DFT results

According to r2SCAN, Gd2 O9 Th3 [P-3m1] has a formation energy per atom of -3.99 eV/atom.

According to r²SCAN+D4, As4S5 [P21/m] has a formation energy per atom of -0.16 eV/atom.

According to PBE, Ga3 La1 Rh2 [Cmmm] has a formation energy per atom of -0.68 eV/atom.

According to HSE06, Lu8 O16 Sr3 Yb1 [Pm] has a formation energy per atom of -3.42 eV/atom.